DFT results

r2SCAN+rVV10 predicts that Sc6O5F8 (Cm) has a G of 14 GPa and a Young's modulus of 39 GPa.
r2SCAN+U predicts that AlScCoO4 (P2/m) has a G of 76 GPa and a Young's modulus of 200 GPa.
r²SCAN gives Nd2La4O9 (C2/m) a G of 45 GPa and a Young's modulus of 119 GPa.
r²SCAN gives SnCd3P2Se2 (P-4m2) a G of 21 GPa and a Young's modulus of 57 GPa.
r2SCAN+rVV10 gives RbGaSe3 (R-3) a G of 7 GPa and a Young's modulus of 19 GPa.
r²SCAN predicts that Zr16Mn3CoCa12O48 (P1) has a G of 56 GPa and a Young's modulus of 147 GPa.
r2SCAN+U+rVV10 gives CuSi2O5 (P2/m) a G of 38 GPa and a Young's modulus of 94 GPa.
r²SCAN predicts that WOs3Ir3 (P63/m) has a G of 239 GPa and a Young's modulus of 596 GPa.
r²SCAN predicts that Li2MgCdAl2P4 (I-4) has a G of 45 GPa and a Young's modulus of 111 GPa.
r²SCAN predicts that Ga3Hf6Sc2C4Br (P-6m2) has a G of 98 GPa and a Young's modulus of 237 GPa.
PBEsol gives UPb3O6 (C2/c) a G of 22 GPa and a Young's modulus of 55 GPa.
r²SCAN gives lithium perrhenate (LiReO4) (P3121) a G of 4 GPa and a Young's modulus of 10 GPa.
r²SCAN gives nickel digermanide (NiGe2) (Cmce) a G of 52 GPa and a Young's modulus of 136 GPa.
r2SCAN+rVV10 predicts that SbSO4F3 (P213) has a G of 13 GPa and a Young's modulus of 24 GPa.
PBEsol predicts that La3Sc2Ga3O12 garnet has a G of 72 GPa and a Young's modulus of 186 GPa.
r²SCAN gives NaMg4Ta4WRu2 (P4/mmm) a G of 45 GPa and a Young's modulus of 113 GPa.
r2SCAN+rVV10 predicts that TaZn2N3 (Cmc21) has a G of 59 GPa and a Young's modulus of 159 GPa.
r2SCAN+U gives NiSrO2 (Pmmm) a G of 70 GPa and a Young's modulus of 176 GPa.
r²SCAN predicts that beta′-molybdenum(VI) oxide has a G of 42 GPa and a Young's modulus of 89 GPa.
r2SCAN+U predicts that Sn6Fe6Zn11O32 (R32) has a G of 65 GPa and a Young's modulus of 172 GPa.
PBEsol gives Co2Ni3Pt6 (I4/mmm) a G of 109 GPa and a Young's modulus of 287 GPa.
r²SCAN gives Rb3ScTeO6 (R-3c) a G of 29 GPa and a Young's modulus of 74 GPa.
r²SCAN gives Mg13RuRh6Cu21In (R3) a G of 47 GPa and a Young's modulus of 125 GPa.
r²SCAN gives Mn2FeGaAl2 (C2/m) a G of 70 GPa and a Young's modulus of 173 GPa.